DFT results

* Li₄Ni₃V₂Sb₃O₁₆ (No. 8): r2SCAN+U (remark: the magnetic order is undecided) magnetic moment per atom 0.18 μB/atom